First-principles data

We ran transition-state theory on HSE06-D3(BJ)//r2SCAN+rVV10 on the reaction C-H* + RuO4 → C-(RuO4·H)* at a full inhibitor layer of methanesulfonic acid (bound by MeSO3H + OH* → CH3SO3* + H2O; 0.7 per nm²) on SiOCH, modeled as methylated amorphous SiO2 with 2.8 Si-CH3 and 1.4 OH per nm² (1.45 nm² cell, gas at 10 Pa) (remark: not checked against measurements; one patch of a glass that a learned potential made; the slab may have a lower form; with estimated vibrations) and found that its k_B T² d ln k/dT for the reaction from the adsorbed state at 250 °C is 1.17 eV, its log10 of the first-order rate constant for reaction of the adsorbed species, in s⁻¹, at 250 °C is 0.4, its log10 of the reverse rate constant in s⁻¹ at 250 °C is -6.7 and its base-10 logarithm of the per-site forward rate in s⁻¹ at 250 °C, assuming no reverse reaction is -5.9.